Calculated properties

fluorinated beta-Ga₂O₃(010), 11.6 F/nm², reaction Ga* + en(g) → Ga(en)* (en = ethylenediamine) at a top Ga atom (originally bonded to 3 F and 2 O), 1.37 nm² cell by RPBE//r2SCAN+rVV10 (remark: not checked against measurements; the surface is metastable, as it has a lower form) -> reaction energy of ligand uptake -1.74 eV
amorphous SiO2 with 4.1 OH per nm², etch step (*O)2SiF2 + ClF3(g) → (*O)SiF3 + *OClF2 (ClF3 breaking the Si-O back bond; once the site has reacted with 1 HF), at the Si that starts bonded to F at 1.57, F at 1.58, O at 1.60 and O at 1.61 Å, whose 1.61 Å bond breaks, 1.45 nm² cell by transition-state theory on RPBE//r2SCAN+rVV10 (remark: r2SCAN+rVV10 missed its lab check on barriers; a higher saddle may lie on the way; a lower path may exist; one patch of a glass that a learned potential made; one site of one small amorphous model; the surface is metastable, as it has a lower form) -> log10 of the elementary-step rate per free surface site in s⁻¹ from the gas at p = 1 Torr and T = 25 °C -19.3, log10 of the elementary-step rate per free surface site in s⁻¹ from the gas at p = 1 Torr and T = 250 °C -10.9, log10 of the elementary-step rate per free surface site in s⁻¹ from the gas at p = 1 Torr and T = 600 °C -6.3
interstitial Pt in amorphous Si₂N₂O, mean over cells' lowest sites by r2SCAN+rVV10 on r2SCAN geometries (remark: not checked against measurements; a learned potential made the glass; the guest binds to a flaw of the glass in some cells; inside a band) -> (+1/+2) charge transition level above the VBM -0.22 eV
Co(CH₂CHCH₂)(CO)₃(a) → Co(CH₂CHCH₂)(CO)₂(a) + CO(a), CoSi₂(110), Co/Si termination by r2SCAN+rVV10//rev-vdW-DF2 (remark: this method puts whole depositions too far uphill; an adsorbed state has a lower form, perhaps behind a barrier) -> reaction energy with each species adsorbed separately -2.95 eV
4H-silicon carbide [P6₃mc], Sc_{Si}–O_{C} complex, on the hexagonal site of C and the quasi-cubic site of Si, net spin 0 μB at charge +1 and 1 μB at charge 0 by HISS -> generalized coordinate change ΔQ, charge states +1/0 2.86 amu^½ Å, largest atom displacement on changing charge state, +1/0 0.52 Å
Mo(CH₂CHCHCH₂)₃* + O* → Mo(CH₂CHCHCH₂)₂* + CH₂CHCH(CH₂)O* on Mo(110) (9.1 O/nm² precoverage), 1.75 nm² cell by optB88-vdW//rev-vdW-DF2 (remark: the same calculation in rev-vdW-DF2 missed its lab check on clean surfaces' barriers; the barrier may be too high, as the path starts above the reactants' lowest state; the layer rearranges into a higher form than its reference, and a lower one may exist; only an estimate, as no saddle converged) -> activation energy relative to the separately adsorbed reactants 3.35 eV
the reaction CoCl2* → CoCl* + Cl* on Al/Co-terminated CoAl(110) precovered with 14.3 Al per nm², 0.91 nm² cell by optB88-vdW//rev-vdW-DF2 (remark: the same calculation in rev-vdW-DF2 missed its lab check on clean surfaces' barriers; an adsorbed state may be short-lived; it may split as it lands) -> activation energy (E_a) relative to the adsorbed reactant state 0.21 eV
wurtzite gallium nitride, Zn_{Ga}–Cd_{Ga} complex, charge -1, spin 1/2, about C1 symmetry, nucleus: Ga with 4 N at 1.91 to 1.95 Å, 1.91 Å from the atom with the most spin by HSE -> e²qQ/h for ⁶⁹Ga -7.05 MHz, asymmetry of the EFG tensor 0.63, spin-up minus spin-down electron count in the atom's Voronoi cell -0.005 electrons, site-projected net spin of s character (PAW sphere) -0.005 electrons, local p-channel spin population (PAW-sphere projection) -0.010 electrons, integrated d spin density inside the atomic PAW sphere 0.008 electrons
amorphous In-Ga oxide (In:Ga = 1:1), O atom (bonded to 2 In and 1 Ga; 3.06 Å from the defect) at interstitial H (charge +1; as a hydroxyl; nearest metals In at 2.5 Å, Ga at 2.7 Å, In at 2.7 Å, In at 2.8 Å and Ga at 2.9 Å) by r²SCAN (remark: such values missed their lab check; a learned potential made the glass) -> ¹⁷O quadrupolar coupling constant C_Q 4.82 MHz, asymmetry η_Q of the quadrupole coupling tensor 0.64
diamond cubic silicon, Pt_{Si}–In_{Si} complex, net spin 0 μB at charge +1 and 1 μB at charge 0 by DD-r2SCAN (remark: such values missed their lab check) -> emission FWHM at 0 K for hole capture in charge state 0 0.08 eV
thermal ALD of PtSi on Si-terminated PtSi(011) (axes b < a < c) from Pt(MeCp)(CH3)3, then SiH3CH3, doses: 10 Pa for 2 s then 100 Pa for 10 s, with 5 s purges by a mean-field microkinetic model on optB88-vdW//rev-vdW-DF2 (worse than guessing on published processes) (remark: this model missed its lab check; growth from the precursor alone may be false; the model has no sink for the precursor's carbon, so any that stays limits growth; saturation is unsure, as dense layers rebuild the surface; no growth of PtSi; that may be false, as this functional puts deposition too far uphill) -> net growth per cycle (GPC) of Pt at 100 °C 0.00 atoms/nm², net growth per cycle (GPC) of Si at 100 °C 0.00 atoms/nm², net growth per cycle (GPC) of Pt at 200 °C 0.00 atoms/nm², net growth per cycle (GPC) of Si at 200 °C 0.00 atoms/nm²
amorphous In-Zn oxide (In:Zn = 5:1), H atom (of a hydroxyl; nearest O at 1.002 and 1.73 Å; its O has In at 2.14 Å (which has 4 O), In at 2.20 Å (5 O), In at 2.58 Å (6 O)) at an O vacancy holding two H (charge +2; as one H on metal and a hydroxyl; the missing O was bonded to 3 In; nearest metals In at 1.9 Å, In at 2.2 Å, In at 2.7 Å, In at 3.1 Å and In at 3.3 Å) by LAK on r2SCAN geometries (remark: such values missed their lab check, which had only other elements; a learned potential made the glass) -> nuclear quadrupole coupling constant C_Q of ²H 0.186 MHz, asymmetry η_Q of the quadrupole coupling tensor 0.04
amorphous Ga-Zn oxide (Ga:Zn = 1:2), Zn atom (with a share of the trapped electrons; neighbours O at 1.98, 2.12 and 2.34 Å; nearest metal Zn at 2.40 Å; 3.78 Å from the defect) at interstitial H (charge -1; as a hydroxyl; nearest metals Ga at 2.4 Å, Ga at 2.5 Å, Zn at 2.8 Å, Ga at 2.8 Å and Zn at 3.3 Å) by LAK ΔSCF on r2SCAN geometries (remark: not checked against measurements; a learned potential made the glass; it may ionize in a larger cell; metals trap two of the electrons, and in HSE06 such forms are almost never as stable as charge +1; includes a lasting rearrangement of the glass; without the cell's charged background, about 0.2 eV higher per unit of positive charge) -> XPS chemical shift ΔE_b of the Zn 2p level relative to its mean in the defect-free film -0.34 eV
reaction Rh(acac)(cod)* → Rh(cyclo[CH2CH2CHCHCH2CHCHCH])(acac)* + H* on Rh(211) precovered with 11.2 H per nm², 1.78 nm² cell, acac: acetylacetonate, cod: 1,5-cyclooctadiene by RPBE//rev-vdW-DF2 (remark: any barrier to entering the layer is left out) -> transition-state level on the energy profile, with the gas-phase reactant as zero 2.05 eV
CHCCCHCCO(a) → CHCCCHC(a) + CO(a) on the iridium (100) surface by harmonic transition-state theory on optB88-vdW//rev-vdW-DF2 (remark: the same calculation in rev-vdW-DF2 missed its lab check on barriers) -> log10 of the forward rate constant in s⁻¹ at 200 °C 7.8, log10 of the forward rate constant in s⁻¹ at 300 °C 8.8, log10 of the forward rate constant in s⁻¹ at 400 °C 9.6, log10 of the reverse rate coefficient in s⁻¹ per surface site at 300 °C, for unit coverages of the reacting species 4.3
hydroxylated (111) surface of bixbyite-type In₂O₃ with a bridging OH coverage of 3.4 nm⁻², Ga atom (in C2H6Ga; bonded to 2 C, and to 2 O of the surface) of the adsorbed product of the step O-H* + GaMe3 → O-GaMe2* + CH4, coverage 0.56 per nm² by r2SCAN+rVV10 (remark: the product may have lower forms) -> length of the shortest gallium–carbon bond 1.95 Å, longest Ga–C bond 1.97 Å, min. Ga-O bond length (to surface) 1.92 Å, largest Ga(adsorbate)–O(surface) bond distance 1.98 Å, height relative to the topmost heavy atom of the surface before adsorption 1.4 Å
H diffusion along the coincidence interface of Ru(0001) with O-terminated α-quartz SiO2(0001), matched at 13:4 surface cells, rotated by 13.9°, SiO2 strained by -0.9% and -0.9% by r²SCAN (remark: this method missed its lab check; an idealized interface; metastable, as the host can rebuild around the defect; some host atoms leave their sites in the lowest form) -> interstitial H migration energy along [2-1-10] 1.63 eV, interstitial H migration energy along [01-10] 1.63 eV
CoCp2 adsorbed on amorphous Al2O3 with 7.2 F per nm², coverage 0.90 per nm², intact by RPBE-D3//r2SCAN+rVV10 (remark: not checked against measurements; one small patch, and a learned potential made the glass; the surface is metastable, as it has a lower form) -> E_ad (negative values indicate attraction to the surface) -1.26 eV
S replacing Si at the (114)[1-10] STGB in C11b MoSi₂, substituting for Si 1.6 Å from the boundary plane, one solute atom per 0.81 nm² by r²SCAN (remark: not checked against measurements) -> ΔE_seg from a substitutional site in bulk MoSi₂ (negative = attractive) -0.74 eV
C dangling bond with three Si neighbors and an added Cl atom near the 4H-SiC(0001)/Al₂O₃ interface, 1.0 Å into the 4H-SiC from interface 2, the C face, (000-1), of 4H-SiC against Al2O3 by HISS (remark: one site in one model; a metastable level in HSE06; a lower structure may be missing; includes a wider rearrangement of the stack; the carrier is trapped on other atoms nearby; the same calculation in HSE06 missed its lab check) -> Fermi level above the 4H-SiC VBM at which charge states 0 and -1 have equal formation energy 1.86 eV
monoclinic HfO2(001) on amorphous SiO2, O atom (bonded to 2 Si at 1.64 to 1.66 Å and 1 Hf at 2.64 Å; 3.7 Å from the defect's centre; 1.1 Å into the amorphous SiO2 from the interface) at an O vacancy with added 2 H (charge 0; 0.3 Å into the amorphous SiO2 from the interface) in a stack by r2SCAN ΔSCF on HSE06 geometries (remark: atoms' shifts narrowly missed their lab check; one small model of the interface; atoms move off their sites) -> ΔBE (O 1s, same atom, with defect minus without) 1.88 eV
bare Si0.5Ge0.5(100), with buckled dimers (p(2×2)), Si atom (in Cl5Si2; bonded to 2 Cl and Si, and to Ge of the surface) of reacted Si2Cl6 (split into Cl5Si2 (on Ge) and Cl (on Si)), coverage 0.82 per nm² by r2SCAN ΔSCF on r2SCAN+rVV10 geometries (remark: not checked against measurements; one random arrangement of the alloy; other products may be lower) -> Si 2p3/2 core-level shift with respect to Si bound to 3 Cl and another Si in gaseous Si₂Cl₆ -2.51 eV, initial-state contribution to the Si 2p3/2 core-level shift relative to Si bonded to 3 Cl and Si in gas-phase Si₂Cl₆ -0.50 eV, Si 2p3/2 final-state shift vs. Si with 3 Cl and one Si as nearest neighbors in Si₂Cl₆ vapor -2.01 eV
2×1-reconstructed (100) face of germanium with each row consisting of identically oriented SH–Ge–Ge–H dimers, band of the rock of CH3 bonded to Si (the highest in wavenumber of 3 such; 3 modes per cell) at the reacting site after the step S-H* + SiMe3(NMe2) → S-SiMe3* + HNMe2, 1.3 nm² cell by GGA-PBEsol (remark: not checked against measurements; the product may have lower forms; rough, from few k-points) -> IR intensity per cell summed over both in-plane directions 190 km/mol
AlAs (aluminum arsenide) [F-43m], interstitial Cu atom at the Al-type core of a perfect 60-degree dislocation, Burgers vector 1/2⟨110⟩, line along ⟨110⟩, glide plane (111), core structure: glide set, with a 5/7 ring and a single period, one defect per 16.1 Å of line by r²SCAN (remark: this method missed its lab check in Si; includes the potential of a charged line, which depends on the cell) -> defect–dislocation binding energy at midgap E_F, q = -1 at the core and q = +1 in the bulk, positive for attraction 0.74 eV, defect–dislocation binding energy for q = +1, positive for attraction 0.34 eV, defect–dislocation binding energy for q = -1, positive for attraction 2.53 eV
reaction Cu(hfac)(cod)* → Cu(cod)* + hfac* on Al-terminated θ-CuAl2(001) precovered with 1.6 CH3CH(CH2)CH3 per nm², 1.83 nm² cell, cod: 1,5-cyclooctadiene, hfac: hexafluoroacetylacetonate by harmonic transition-state theory on RPBE//rev-vdW-DF2 (remark: the layer has a lower arrangement that the search missed; the layer rearranges into a lower form than its reference; no saddle was found on the path; may be too fast, as any rise to the separated fragments isn't counted) -> log₁₀ of the reaction probability per gas-surface collision at 300 °C, without blocking by the layer -4.0
Co (cobalt) [Fm-3m], isolated [110] wire in vacuum, 0.99 nm in diameter,, 18 atoms per repeat, 300 K, current along the wire by r2SCAN on rescaled PBEsol geometries (remark: not checked against measurements; a lower magnetic state may have been missed) -> G_ball (ΔE_F = -0.2 eV) 12.8 G₀, G_ball (ΔE_F = -0.1 eV) 12.8 G₀, G_ball (ΔE_F = +0.1 eV) 13.4 G₀, G_ball (ΔE_F = +0.2 eV) 12.8 G₀
amorphous phase of In-Ga-Zn-O with 1:1:2 cation stoichiometry, Zn atom (bonded to 4 O; 3.36 Å from the defect) at an O vacancy holding two H (charge 0; as two H on metals; the missing O was bonded to 2 In and 2 Zn; nearest metals Zn at 1.8 Å, In at 2.2 Å, In at 2.4 Å, Zn at 2.6 Å and Ga at 3.3 Å) by LAK on r2SCAN geometries (remark: such values missed their lab check; a learned potential made the glass) -> nuclear quadrupole coupling constant C_Q of ⁶⁷Zn -11.8 MHz
gaseous SbHMe2, name: hydridodimethylantimony by binary-encounter-Bethe (BEB) theory on G0W0 levels//ωB97X-D3(BJ) (remark: not checked against measurements) -> total electron-impact ionization cross section at 70 eV 12.0 Å², total electron-impact ionization cross section at 100 eV 11.2 Å², total electron-impact ionization cross section at 200 eV 8.39 Å², total electron-impact ionization cross section at 500 eV 4.71 Å², total electron-impact ionization cross section at 1000 eV 2.80 Å²
H interstitial in an amorphous Sn-Zn mixed oxide (Sn:Zn = 1:1 by moles of metal), charge +1, as a hydroxyl whose O is bonded to Zn at 1.98 Å, Zn at 1.99 Å, Zn at 2.03 Å, with the next O 1.64 Å from H by r²SCAN (remark: a learned potential made the glass; this method's wavenumbers just missed their lab check) -> O-H stretching vibration wavenumber without anharmonic correction 3031 cm-1, d(O–H) 0.999 Å, Bader charge on H 0.63 e
zircon (ZrSiO₄), point defect V_{Zr}, net spin 0 μB at charge 0 and 1 μB at charge -1, in a metastable form at charge -1 by HSE (remark: a lower electronic state was found; one charge is never the lowest (negative U); such values missed their lab check) -> relaxation energy in charge state 0, from the equilibrium geometry of charge state -1 2.21 eV, S_HR in charge state 0, from the geometry of charge state -1 34, effective phonon energy ħΩ in charge state 0, along the 0/-1 configuration coordinate 62 meV, relaxation energy in charge state -1, from the equilibrium geometry of charge state 0 3.85 eV, S_HR in charge state -1, from the geometry of charge state 0 98, effective phonon energy ħΩ in charge state -1, along the 0/-1 configuration coordinate 37 meV
amorphous indium gallium oxide with an atomic In:Ga ratio of 2:1, O atom (neighbours Ga at 2.02 Å (which has 5 O), Ga at 2.02 Å (5 O), In at 2.11 Å (5 O), In at 2.36 Å (6 O); 3.03 Å from the defect) at an O vacancy (charge 0; the missing O was bonded to 2 In and 2 Ga; nearest metals In at 1.8 Å, Ga at 1.8 Å, In at 2.1 Å, Ga at 2.3 Å and Ga at 3.7 Å), 1 eV broadening, energy scale calibrated to ZnO's measured peak by r2SCAN with a full core hole (remark: not checked against measurements; a learned potential made the glass) -> oxygen K-edge photoabsorption cross section at peak 1 of 3 0.93 Mb, O K-edge XAS intensity at the top of peak 2 of 3 (as a cross section) 0.82 Mb, σ_peak (O K-edge XAS, peak 3 of 3) 0.75 Mb
ordered Hf₀.₅Zr₀.₅O₂ [Pc], W_{Hf}–Al_{Hf} complex, polar orthorhombic phase, Hf and Zr in alternate (001) planes, charge -1, spin 1, about C1 symmetry, nucleus: Zr with 7 O at 2.02 to 2.34 Å, 3.41 Å from the atom with the most spin by r2SCAN on HSE06 geometries -> spin-up minus spin-down electron count in the atom's Voronoi cell 0.007 electrons